{"formula": "Sn₃Ge₇Si₂", "sg": "No. 8", "xc": "r²SCAN", "lattice constant a [Å]": 13.76, "lattice constant b [Å]": 4.135, "lattice constant c [Å]": 11.74}